Task: estimate the PBE+D3 result for Cd3 Hg1 Mg2 Te6 in C2, #5.
Answer: electron effective mass m* 0.09 m0